[LDA] In6WO12 (R-3): theoretical band-gap energy = 1.95 eV
[HSE] C54 TiGe2, +3% uniaxial strain along [100], other dimensions held: theoretical band-gap energy = 0.00 eV; vs expt.: unstrained TiGe2 (Fddd): band gap 0 eV (metallic, no gap)